DFT results

At the r2SCAN+U with independent particles and HSE06's gap, at 589 nm level, CeSr2O4 [Pbam] (gap: HSE06, wavelength: 589, thickness: 500) shows an index of refraction at λ = 589 nm (if hν is below the direct bandgap) of 1.98 and an optical birefringence at λ = 589 nm (provided ħω is below the direct bandgap) of 0.052. According to r2SCAN with independent particles and HSE06's gap, at 589 nm, Al5La3O12 garnet (gap: HSE06, wavelength: 589, thickness: 500) has an index of refraction at λ = 589 nm (if hν is below the direct bandgap) of 1.86 and an optical birefringence at λ = 589 nm (provided ħω is below the direct bandgap) of 0.000.